Computed values

formula  space group  system  theory  remark  result
Sc3SiSe  -  thin (100)-oriented layer, about 15 Å thick (on the ordered crystal's own axes), with Fe for the outermost Sc  HISS  doubtful: this k-mesh is coarse for a metal  vacuum work function 4.43 eV
(0 1 0) Hf2CrN3 surface  Immm, no. 71  8.9 Å film  HSE12s  -  calculated band gap 0.00 eV
CaPd2GaGe  P4/nmm, no. 129  neutral Ga self-interstitial (Ga_i), 30-atom cell, from the pure elements  hybrid DFT (HSE06)  doubtful: it includes the strain energy of another functional's geometry  defect formation energy 1.46 eV
HfMnIr2Co2Al2  P-4m2, no. 115  neutral Co on the Hf site (Co_Hf), 32-atom cell  N12  -  density of states within about 0.4 eV of the Fermi energy 0.461 states/eV per atom; spin polarization around the Fermi energy 26.82 %; M_tot per cell 21.86 μ_B; maximum local spin moment 3.101 μ_B
(1 1 0) Ir4Rh5Ni surface  P4/mmm, no. 123  7.6 Å film  optPBE-vdW  -  total magnetic moment per atom 0.00 μ_B/atom
(0 0 1) Co5Pt6Ni surface  Immm, no. 71  5.6 Å film  DFT (PBEsol)  -  average nearest-neighbor distance 2.583 Å; separation of the film's two opposite outermost atomic planes 3.725 Å; minimum nearest-neighbour distance 2.560 Å
Mn2N  P-31m, no. 162  -  DFT (r2SCAN)  -  a-axis length 4.865 Å; c-axis lattice parameter 4.369 Å
SbSeCl  R-3m, no. 166  2D slab, 1 layer  HSE06+D3  -  electron effective mass 0.20 m_e
Ti2Cr  I4/mmm, no. 139  -  hybrid DFT (HSE06)  -  density of states within about 0.2 eV of the Fermi energy 1.045 states/eV per atom; ⟨vF⟩ 3.066 10⁵ m/s
Sr5Ag2In  Fmmm, no. 69  Ba substitutional on Sr (Ba_Sr) (9-fold site), 1 in 20  DFT (r2SCAN)  -  a-axis length 12.16 Å; lattice constant b 12.21 Å; c-axis lattice parameter 15.97 Å; average nearest-neighbor distance at the 9-coordinate dopant site 3.760 Å; per-atom volume change ΔV/V0 0.818 %
VOF  P41212, no. 92  -  r²SCAN+D3(BJ)-ATM  -  calculated band gap 0.41 eV
(11-20) Cd3Zn2S2Se3 surface  R3m, no. 160  8.2 Å film  optPBE-vdW  -  E_vac − E_CBM 4.39 eV
chalcopyrite ZnSiP2  I-42d, no. 122  Na substitutional on Zn (Na_Zn), 1 in 8  PET-OMat-S (machine-learned potential)  -  energy of substitution 1.63 eV
CuPdAu10  C2/m, no. 12  -  DFT (PBEsol)  -  heat of formation -0.03 eV/atom
Zr5Ir3  P63/mcm  Ti substituting for Zr (8-fold site), 1 in 20  DFT (r2SCAN)  -  energy of substitution -0.20 eV
Ti2VPt  Ama2, no. 40  -  DFT (PBEsol)  -  B0 194 GPa